Within MACE-MPA-0 (machine-learned potential), CuYGe in #186 (remark: without LO-TO splitting) is found to have a highest optical phonon frequency at Γ of 215 cm⁻¹.
RuMnNbTi in #35 was studied in LDA, where its computed E_gap equals 0.00 eV.